[r2SCAN+rVV10] Tl2CdSnS4 (space group I-42m): compression modulus = 34 GPa
[r²SCAN] Li3BaSn2 (space group C2/m): compression modulus = 28 GPa
[r²SCAN] HfCuGeAs (space group P4/nmm): compression modulus = 130 GPa
[r²SCAN] Sc3Zr5N8 (space group R-3m): compression modulus = 244 GPa
[r²SCAN] RbCr3S5 (space group C2/m): compression modulus = 59 GPa
[r2SCAN+rVV10] AgBi3 (space group R-3m): compression modulus = 61 GPa
[r²SCAN] LaYBi (space group P4/nmm): compression modulus = 54 GPa
[r2SCAN+rVV10] Ga7Te10 (space group R32): compression modulus = 25 GPa
[r2SCAN+U] Mn3Fe4(PO4)6 (space group P-1): compression modulus = 94 GPa
[r²SCAN] YZrNi2P2 (space group P-3m1): compression modulus = 157 GPa
[GGA-PBEsol] Li5Ag (space group C2/m): compression modulus = 22 GPa
[r²SCAN] monoclinic Ba2BiTaO6: compression modulus = 137 GPa
[r²SCAN] TbCoB (space group P4/nmm): compression modulus = 93 GPa
[r²SCAN] Ni3Sn (space group Pmmn): compression modulus = 187 GPa
[r²SCAN] Sr5W2N7 (space group P-1): compression modulus = 74 GPa
[r2SCAN+rVV10] In3AsS3 (space group R3m): compression modulus = 22 GPa
[r2SCAN+U] Ga2V4O11 (space group P-1): compression modulus = 209 GPa
[r2SCAN+rVV10] KBi2 (space group Fd-3m): compression modulus = 34 GPa
[r²SCAN] Sc5Sb4S (space group I4/m): compression modulus = 74 GPa
[r²SCAN] LuGaO3 (space group P63cm): compression modulus = 185 GPa
[r²SCAN] GdMgScO4 (space group Pnma): compression modulus = 163 GPa
[r2SCAN+D4] Nb2Te (space group P4/nmm): compression modulus = 66 GPa
[r²SCAN] CaNi2Cu3 (space group P6/mmm): compression modulus = 121 GPa
[r²SCAN] CuAsS2 (space group Pnma): compression modulus = 36 GPa